DFT results

DFT-HSE06 run on Hf2Au3Cu, slab cut parallel to the (110) plane, approximately 7 Å thick finished: density of states within about 0.2 eV of the Fermi energy = 0.359 states/eV per atom
DFT-HSE06 run on Ca3Sn (0001) surface [P63/mmc], 5.6 Å thin film finished: density of states within about 0.2 eV of the Fermi energy = 1.072 states/eV per atom
r2SCAN+SOC run on HfCuGe2 (100) surface [P4/nmm], 3.8 Å thin film finished: density of states within about 0.2 eV of the Fermi energy = 0.409 states/eV per atom
vdW-DF3-opt2 run on B19 MoRh [Pmma] finished: density of states within about 0.2 eV of the Fermi energy = 0.781 states/eV per atom, Fermi velocity averaged over the Fermi surface = 5.161 10⁵ m/s
DFT-r2SCAN run on V2Pt3Zn [P4/mmm] finished: density of states within about 0.2 eV of the Fermi energy = 0.545 states/eV per atom
TM run on BaMg3 (110) surface [Fm-3m], 11.0 Å thin film finished: density of states within about 0.2 eV of the Fermi energy = 0.839 states/eV per atom
optB88-vdW run on VW8 [I4/mmm] finished: density of states within about 0.2 eV of the Fermi energy = 0.446 states/eV per atom
mBEEF run on SrScHfPt2 (100) surface [I-4m2], 6.8 Å thin film finished: density of states within about 0.2 eV of the Fermi energy = 0.907 states/eV per atom
DFT-HSE06 run on Au2SnSb (11-20) surface [R-3m], 4.1 Å thin film finished: density of states within about 0.2 eV of the Fermi energy = 0.333 states/eV per atom
DFT-r2SCAN run on epsilon-Ni3N (11-20) surface, 9.1 Å thin film finished: density of states within about 0.2 eV of the Fermi energy = 0.663 states/eV per atom
DFT-PBEsol run on Sr3Al2SnGe [Imm2], (100) surface, 10.8 Å film finished: density of states within about 0.2 eV of the Fermi energy = 0.705 states/eV per atom
DFT-PBEsol run on AuBi (10-10) surface [P63/mmc], 15.9 Å thin film finished: density of states within about 0.2 eV of the Fermi energy = 0.434 states/eV per atom
DFT-r2SCAN run on Y3AgZn2 (110) surface [P4/mmm], 5.0 Å thin film finished: density of states within about 0.2 eV of the Fermi energy = 1.237 states/eV per atom
r2SCAN+rVV10 run on Ba3CrN3 (0001) surface [P63/m], 13.5 Å thin film finished: density of states within about 0.2 eV of the Fermi energy = 0.223 states/eV per atom
HSE03 run on Hf3Pt2PdZnIn2 (010) surface [Amm2], 6.4 Å thin film finished: density of states within about 0.2 eV of the Fermi energy = 0.910 states/eV per atom
DFT-r2SCAN run on Ta4SnC2P, slab cut parallel to the (11-20) plane, film thickness ~8 Å, plane indexed on the ordered lattice finished: density of states within about 0.2 eV of the Fermi energy = 0.495 states/eV per atom
PBEsol+SOC run on ZrTiSi, (001) film, about 7 Å thick (on the ordered crystal's own axes), with V for the outermost Zr finished: density of states within about 0.2 eV of the Fermi energy = 0.879 states/eV per atom, largest atomic spin magnetic moment = 0.475 μ_B, max. abs. orbital moment on a single atom = 0.003 μ_B
DFT-r2SCAN run on Co2AgAl4 [R3m], (11-20) surface, 5.6 Å film finished: density of states within about 0.2 eV of the Fermi energy = 0.512 states/eV per atom, DOS spin polarization near E_F = -21.21 %, largest atomic spin magnetic moment = 1.797 μ_B
EV93 run on HfTi4N4 [I4/m] finished: density of states within about 0.2 eV of the Fermi energy = 0.489 states/eV per atom
DFT-r2SCAN run on LuVO3 (001) surface [Pnma], 10.3 Å thin film finished: density of states within about 0.2 eV of the Fermi energy = 0.256 states/eV per atom, DOS spin polarization near E_F = 100 %, largest atomic spin magnetic moment = 1.613 μ_B
rev-vdW-DF2 run on BaAu3Ge, slab cut parallel to the (100) plane, film thickness ~12 Å, plane indexed on the ordered lattice finished: density of states within about 0.2 eV of the Fermi energy = 0.419 states/eV per atom
mTASK run on Sr2PdAg [Fm-3m] finished: density of states within about 0.2 eV of the Fermi energy = 0.481 states/eV per atom, Fermi velocity averaged over the Fermi surface = 6.840 10⁵ m/s
HSEsol+SOC run on PdTl2 (101) surface [I4/mcm], 10.9 Å thin film (remark: doubtful) finished: density of states within about 0.2 eV of the Fermi energy = 0.392 states/eV per atom
DFT-r2SCAN run on TiTa6Nb2 [P-3m1] finished: density of states within about 0.2 eV of the Fermi energy = 1.354 states/eV per atom
r2SCAN+SOC run on Mg4Sn3 (100) surface [Immm], 8.1 Å thin film finished: density of states within about 0.2 eV of the Fermi energy = 0.435 states/eV per atom
DFT-r2SCAN run on WRh2Co, slab cut parallel to the (100) plane, approximately 8 Å in thickness, {0001}-oriented in the parent hexagonal frame, iridium in place of the outermost cobalt finished: density of states within about 0.2 eV of the Fermi energy = 0.637 states/eV per atom, DOS spin polarization near E_F = -14.86 %, largest atomic spin magnetic moment = 1.642 μ_B
HSE03+SOC run on La3ZnIn2 [P4/mmm], (110) surface, 10.6 Å film finished: density of states within about 0.2 eV of the Fermi energy = 0.683 states/eV per atom
rVV10 run on VCl3 [C2/m] finished: density of states within about 0.2 eV of the Fermi energy = 0.846 states/eV per atom, DOS spin polarization near E_F = 100 %, largest atomic spin magnetic moment = 1.780 μ_B
DFT-r2SCAN run on MgZrAl (10-10) surface [P-62m], 13.6 Å thin film finished: density of states within about 0.2 eV of the Fermi energy = 0.768 states/eV per atom
DFT-r2SCAN run on CsCl-type ScPt (110) surface, 6.9 Å thin film finished: density of states within about 0.2 eV of the Fermi energy = 0.651 states/eV per atom
r2SCAN+D3(BJ)+SOC run on LaAu2 [Imma], (110) surface, 9.8 Å film finished: density of states within about 0.2 eV of the Fermi energy = 0.688 states/eV per atom
DFT (LDA) run on TaPd2 (001) surface [I4/mmm], 12.5 Å thin film finished: density of states within about 0.2 eV of the Fermi energy = 0.719 states/eV per atom